Simulation summary

## SnCdK2I6 (R3, No. 146)
r²SCAN results
harmonic average of the effective mass of holes over crystal directions: 0.752 m_e

## Zr6GeSi (P-6m2)
vdW-DF3-opt2 results
remark: doubtful: it includes the strain energy of another functional's geometry
heat of formation: -0.39 eV per atom

## TiMn2ZnO6 (R3, No. 146)
r²SCAN results
remark: doubtful
harmonic average of the effective mass of holes over crystal directions: 2.832 m_e

## ordered Ga0.75Al0.25As (Cm, No. 8)
r²SCAN results
heat of formation: -0.49 eV per atom

## C6H4F4Br2As2 (P-1, No. 2)
r²SCAN+D3(BJ) results
heat of formation: -0.39 eV per atom

## Os4O5 (Cmcm, No. 63)
OFR2 results
remark: doubtful: it includes the strain energy of another functional's geometry
heat of formation: -0.18 eV per atom

## MgSr (Pm-3m)
TPSS results
average DOS within approximately ±0.2 eV of the Fermi level: 0.914 states/eV per atom
mean Fermi velocity ⟨vF⟩: 4.759 10⁵ m/s

## GaMnMo4Se8 (F-43m, No. 216), -3% biaxial strain in the (111) plane, other dimensions held
GGA-PBEsol results
average distance from each atom to its closest neighbor: 2.322 angstrom
shortest center-to-vertex distance in the Mo coordination polyhedron: 2.395 angstrom
largest Mo–ligand distance in the first coordination shell: 2.404 angstrom

## orthorhombic silicon diselenide, +3% biaxial strain in the (001) plane, other dimensions held
MACE-MPA-0+D3(BJ) (machine-learned potential) results
strain energy: 5.141 meV/atom
average in-plane stress (σxx + σyy)/2 (tensile > 0): 0.841 GPa

## Pb5SO8 (P21/c)
HSEsol+SOC results
calculated Eg^dir: 3.147 eV

## BiYNa2O4 (P2/m, No. 10)
GGA-PBEsol results
mean atomic volume: 14.3 Å3/atom

## zinc-blende titanium carbide
MS-B86bl results
energy relative to the rock-salt phase: 724.4 meV/atom